DFT results

compound, space group, case, theory, density of states within about 0.2 eV of the Fermi energy [states/eV per atom], Fermi-surface average of vF [10⁵ m/s], mean in-plane normal stress in the tension-positive convention [GPa]
intermetallic MgPbBi2, P4/mmm, -1.2% biaxial strain in the (001) plane, PBEsol, 0.509, 9.542, -0.752